Computed values

At the r²SCAN level, F on C's site at the Si core of the Frank partial of vacancy type in SiC in P63mc (4H polytype, Burgers vector 1/4[0001], line along ⟨11-20⟩, fault plane (0001), lowest core structure found, one defect per 12.3 Å of line) (remark: not checked against measurements) shows a transition level above the bulk valence band (+1/0, at the core) of 1.17 eV, a transition level above the bulk valence band (+3/+1, in the bulk) of 0.74 eV, a transition level above the bulk valence band (+1/0, in the bulk) of 2.42 eV and a transition level above the bulk valence band (0/-1, in the bulk) of 2.59 eV. According to r²SCAN, the N vacancy at the perfect basal screw dislocation in AlN in P6_3mc, hexagonal (Burgers vector 1/3⟨11-20⟩, line along ⟨11-20⟩, core structure: shuffle set, in the middle of a six-membered ring, one defect per 12.4 Å of line) (remark: not checked against measurements) has a transition level above the bulk valence band (+1/0, in the bulk) of 3.61 eV, a transition level above the bulk valence band (0/-1, in the bulk) of 4.27 eV and a transition level above the bulk valence band (-1/-2, in the bulk) of 4.62 eV. At the HSE06 on r2SCAN geometries level, Be on In's site at the In core of the perfect 60° dislocation in InP in F-43m, cubic (Burgers vector 1/2⟨110⟩, line along ⟨110⟩, glide plane (111), core structure: glide set, with a 5/7 ring and a single period, one defect per 16.7 Å of line) (remark: not checked against measurements; includes the potential of a charged line, which depends on the cell) shows a transition level above the bulk valence band (+1/-1, at the core) of 0.53 eV. At the r²SCAN level, Te on Sb's site at the Sb core of the 90° Shockley partial in AlSb in F-43m, cubic (Burgers vector 1/6⟨112⟩, line along ⟨110⟩, glide plane (111), core structure: glide set, with the double-period reconstruction, one defect per 17.5 Å of line) (remark: not checked against measurements; includes the potential of a charged line, which depends on the cell) shows a transition level above the bulk valence band (-1/-2, at the core) of 0.59 eV. According to r²SCAN, P on S's site at the S core of the 30° Shockley partial in ZnS in F-43m (Burgers vector 1/6⟨112⟩, line along ⟨110⟩, glide plane (111), core structure: glide set, unreconstructed, one defect per 15.2 Å of line) (remark: not checked against measurements; includes the potential of a charged line, which depends on the cell) has a transition level above the bulk valence band (+1/-1, at the core) of 1.84 eV. At the HSE06 on r2SCAN geometries level, Zn on Si's site at the 90° Shockley partial in Si in Fd-3m, cubic (Burgers vector 1/6⟨112⟩, line along ⟨110⟩, glide plane (111), core structure: glide set, with the double-period reconstruction, one defect per 15.4 Å of line) (remark: not checked against measurements) shows a transition level above the bulk valence band (-1/-2, in the bulk) of 0.65 eV. At the r²SCAN level, O on As's site at the Ga core of the Lomer edge dislocation in GaAs in F-43m, cubic (Burgers vector 1/2⟨110⟩, line along ⟨110⟩, glide plane (001), core structure: 5/7 ring, one defect per 16.0 Å of line) (remark: not checked against measurements; the crystal between the cell's cores is strongly sheared) shows a transition level above the bulk valence band (+1/-1, in the bulk) of 0.72 eV.